DFT results

formula  space group  functional  net magnetization [Bohr magnetons per atom]
magnesium zinc beryllium sulfide MgZnBeS3  P21/c  r2SCAN+rVV10  0.00
B28C3  P1  SCAN  0.00
strontium zinc oxide SrZnO2  Cmcm  r2SCAN+U  0.00
LiFe2Pd3Al6 intermetallic  P-3m1  DFT (r2SCAN)  0.00
platinum indium sulfide PtInS4  P2/m  r2SCAN+rVV10  0.00
barium iridium sulfide Ba2Ir2S5  R-3m  DFT (r2SCAN)  0.00
half-Heusler ZrNiSn  F-43m  DFT (r2SCAN)  0.00
strontium ruthenium niobium oxide Sr2RuNbO6  P63/mmc  DFT (r2SCAN)  0.00